Calculated properties

* ZrNb2N3 in P-6m2, neutral Nb-on-Zr antisite, 48-atom cell, from the pure elements: DFT (PBEsol) formation energy E_f 1.08 eV
* In6PAs5 in R3, rhombohedral, neutral interstitial O (O(i)), 24-atom cell, from the pure elements: HSE06 hybrid DFT formation energy E_f -1.23 eV
* Y2AuCuSi2 in P-6m2, hexagonal, neutral Cu monovacancy (V(Cu)), 24-atom cell, from the pure elements: TM (remark: doubtful: it includes the strain energy of another functional's geometry) formation energy E_f 1.35 eV
* Au2Ag2SnBi in I4mm, tetragonal, neutral Au antisite on the Bi site (Au(Bi)), 30-atom cell, from the pure elements: MACE-MPA-0 (machine-learned potential) formation energy E_f 0.34 eV
* Ga4AlP3Sb2 in Cm, neutral P vacancy (next to 1 Al and 3 Ga), 30-atom cell, from the pure elements: PET-OMAD-S (machine-learned potential) formation energy E_f 3.11 eV
* Cs2AuAs in Cmcm, orthorhombic, neutral Cs monovacancy (V(Cs)), 32-atom cell, from the pure elements: MACE-MPA-0 (machine-learned potential) (remark: doubtful: it relaxed to a cell whose proportions differ from the given one's by over 8%) formation energy E_f 0.60 eV
* Nb3Te5 in P1, triclinic, neutral Nb monovacancy (V(Nb)) (site 2 of 6), 32-atom cell, Te-rich: DFT-LDA (remark: doubtful: it includes the strain energy of another functional's geometry) formation energy E_f -1.12 eV
* Sc6NbO12 in R-3, rhombohedral, neutral O monovacancy (V(O)) (3-fold site), 38-atom cell, from the pure elements: r2SCAN meta-GGA formation energy E_f -1.10 eV